[derived from diffusion Monte Carlo on cohesion (with LDA's fixed nodes) and from the RPA on formation and cohesion (on r2SCAN's orbitals)] alpha-AlF3 (R-3c): RPA underestimation of the cohesive energy = 0.26 eV/atom
[derived from diffusion Monte Carlo on cohesion (with LDA's fixed nodes) and from the RPA on formation and cohesion (on r2SCAN's orbitals)] BC3SSi3 (P-3m1): RPA underestimation of the cohesive energy = 0.35 eV/atom
[derived from diffusion Monte Carlo on cohesion (with LDA's fixed nodes) and from the RPA on formation and cohesion (on r2SCAN's orbitals)] CaMgSe2 (R-3m): RPA underestimation of the cohesive energy = 0.25 eV/atom
[derived from diffusion Monte Carlo on cohesion (with LDA's fixed nodes) and from the RPA on formation and cohesion (on r2SCAN's orbitals)] Rh2O3(II)-type Al2O3: RPA underestimation of the cohesive energy = 0.27 eV/atom
[derived from diffusion Monte Carlo on cohesion (with LDA's fixed nodes) and from the RPA on formation and cohesion (on r2SCAN's orbitals)] BeLiO4Sb (Pnma): RPA underestimation of the cohesive energy = 0.26 eV/atom
[derived from diffusion Monte Carlo on cohesion (with LDA's fixed nodes) and from the RPA on formation and cohesion (on r2SCAN's orbitals)] AlB4C4Li (C2/m): RPA underestimation of the cohesive energy = 0.40 eV/atom
[derived from diffusion Monte Carlo on cohesion (with LDA's fixed nodes) and from the RPA on formation and cohesion (on r2SCAN's orbitals)] MgP2Sr2 (Cmc21): RPA underestimation of the cohesive energy = 0.06 eV/atom
[derived from diffusion Monte Carlo on cohesion (with LDA's fixed nodes) and from the RPA on formation and cohesion (on r2SCAN's orbitals)] Sr2AlSbO6 (Fm-3m): RPA underestimation of the cohesive energy = 0.22 eV/atom
[derived from diffusion Monte Carlo on cohesion (with LDA's fixed nodes) and from the RPA on formation and cohesion (on r2SCAN's orbitals)] Mg3B6C8 (C2/c): RPA underestimation of the cohesive energy = 0.38 eV/atom
[derived from diffusion Monte Carlo on cohesion (with LDA's fixed nodes) and from the RPA on formation and cohesion (on r2SCAN's orbitals)] Al2C2Mg2S (R-3m): RPA underestimation of the cohesive energy = 0.24 eV/atom